Computed values

We ran PBEsol on the band of the Si-O stretch of O bonded to Hf and Si (mixed with the umbrella of SiH3 bonded to O; antisymmetric Hf-O stretch of O bonded to Hf and Si; the lower in wavenumber of 2 such; one mode per cell) at the reacting site after the step Hf-O-H* + SiH3(NiPr2) → Hf-O-SiH3* + HNiPr2 (earlier: HfCl4 binds at O-H and loses Cl as HCl, then H2O replaces the grafted group's Cl with OH, releasing HCl (three times)) on α-cristobalite SiO2(101) surface with 4.9 single silanol groups per nm² (slab model with a cell area of 1.6 nm²) (remark: such values missed their lab check in r2SCAN+rVV10; the product may have lower forms) and found that its harmonic frequency is 1002 1/cm.